| compound | system | functional | remark | result |
|---|---|---|---|---|
| clean (0001) surface of ruthenium | Hf atom (in C10H10ClHf; bonded to 10 C and Cl, and to 3 Ru of the surface) of reacted HfCp2Cl2 (split into C10H10ClHf (on Ru) and Cl (on Ru)), coverage = 0.99/nm2 | RPBE ΔSCF on r2SCAN+rVV10 geometries | not checked against measurements; other products may be lower; less sure for a transition metal in a compound | core-level Hf 4f7/2 binding-energy shift (relative to Hf bonded to 2 Cl and 10 C in gaseous HfCp2Cl2, after adding the adsorbate-free surface's work function) -1.52 eV |
| α-quartz SiO2(0001) with 9.7 geminal silanols per nm² | N atom (in NH; bonded to H, and to O and Si of the surface) of reacted NH (turned into H2NO (with OH from the slab, on Si)), coverage 0.70 per nm² | HSE06 ΔSCF on r2SCAN+rVV10 geometries | not checked against measurements; other products may be lower | N 1s binding energy shift relative to N bonded to 3 H in gas-phase NH₃ 0.29 eV |